Within ωB97M-V/SMD//B3LYP-D4 with no outer waters, aqueous-phase [Si(C2H4NO2)(OH)3] (trigonal bipyramidal, singlet, ligand bound by 1 O on N and 1 carbonyl O, protonated at amide N; ligand, in any protonation state: acetohydroxamate) is found to have a Wiberg bond order from Si to the ligand's O on N of 0.59, a Wiberg bond order from Si to the ligand's carbonyl O of 0.38, a minimum Si–OH Wiberg bond order of 0.65 and a largest Si–O(hydroxo) Wiberg bond index of 0.72.